We ran r²SCAN on a neutral vacant Te site (VTe) (site 2 of 2) in Mg₆SeSTe₄ [No. 12] (36-atom supercell, referenced to the pure elements) (remark: doubtful: it includes the strain energy of another functional's geometry) and found that its ΔEf is 3.21 eV.
When a neutral vacant In site (VIn) in AlIn₃P₄ [No. 215] (32-atom supercell, referenced to the pure elements) is calculated with SevenNet-l3i5+D3(BJ) (machine-learned potential), the ΔEf is 3.30 eV.
We ran r²SCAN+rVV10 on a neutral Te vacancy (site 2 of 4) in WMo3Te8 [Imm2] (24-atom cell, from the pure elements) (remark: doubtful: it includes the strain energy of another functional's geometry) and found that its ΔEf is 3.31 eV.
When a neutral As-on-Al antisite defect (AsAl) in Al₄AsP₃ [No. 215] (32-atom supercell, referenced to the pure elements) is calculated with PET-OMat-S (machine-learned potential), the ΔEf is 2.40 eV.
We ran r²SCAN on a neutral Ga-on-Al antisite defect (GaAl) (next to 1 As and 3 P) in Al₂Ga₄P₃As₃ [No. 1] (36-atom supercell, referenced to the pure elements) and found that its ΔEf is 0.42 eV.
When a neutral O vacancy in HfO2 [P42/nmc] (under -3% of biaxial strain in the (001) plane, 24-atom cell, O-rich) is calculated with SevenNet-0 (machine-learned potential), the ΔEf is 6.45 eV.
We ran PET-OMat-S (machine-learned potential) on a neutral vacant Te site (VTe) in KInTe₂ [No. 140] (32-atom supercell, referenced to the pure elements) and found that its ΔEf is 1.83 eV.
We ran GGA-PBEsol on a neutral H interstitial in Ge5C [I-4m2] (30-atom cell, Ge-rich) and found that its ΔEf is -0.53 eV.
We ran SevenNet-l3i5 (machine-learned potential) on a neutral vacant Te site (VTe) (site 1 of 7) in Mo₄SeTe₇ [No. 156] (36-atom supercell, referenced to the pure elements) (remark: doubtful: it includes the strain energy of another functional's geometry) and found that its ΔEf is 1.85 eV.
We ran GGA-PBEsol on a neutral vacant Al site (VAl) in β-lithium aluminide [No. 227] (Al-rich environment, 32 atoms per supercell) and found that its ΔEf is 0.84 eV.
We ran GGA-PBE on a neutral vacant Rb site (VRb) in rubidium tetrafluoroborate [No. 63] (36-atom supercell, referenced to the pure elements) (remark: doubtful: it includes the strain energy of another functional's geometry) and found that its ΔEf is 7.50 eV.
We ran GGA-PBE on a neutral Nb-on-Ti antisite (site 1 of 2) in Ti2NbTa2C5 [Cm] (30-atom cell, from the pure elements) and found that its ΔEf is 0.75 eV.
We ran PET-OMAD-S (machine-learned potential) on a neutral vacant C site (VC) in Ti₂CN [No. 166] (28-atom supercell, referenced to the pure elements) and found that its ΔEf is 1.21 eV.
When a neutral In vacancy in LuAu2In [Fm-3m] (32-atom cell, from the pure elements) is calculated with r²SCAN, the ΔEf is 1.61 eV.
When a neutral Al-on-Ir antisite defect (AlIr) in CsCl-type IrAl (Al-rich environment, 32 atoms per supercell) is calculated with RPBE (remark: doubtful: it includes the strain energy of another functional's geometry), the ΔEf is 0.27 eV.
We ran GGA-PBE on a neutral Ga-on-Al antisite defect (GaAl) in GaAlSb₂ [No. 160] (28-atom supercell, referenced to the pure elements) and found that its ΔEf is 0.01 eV.